Computed values

r2SCAN on HSE06 geometries run on wurtzite gallium(III) nitride, Ga-site Li, charge 0, spin 1, about Cs symmetry, nucleus: Ga with 4 N at 1.94 to 1.95 Å, 3.54 Å from the atom with the most spin finished: CQ(⁶⁹Ga) = -1.38 MHz, net unpaired spin inside the atomic Voronoi polyhedron = -0.002 electrons